Simulation summary

compound; space group; system; experimental value; theory; theoretical bandgap [eV]
SrO; P4_2/mnm, tetragonal; on the lattice of BaO; unstrained SrO (Fm-3m): band gap = 5.8 eV; WC; 2.00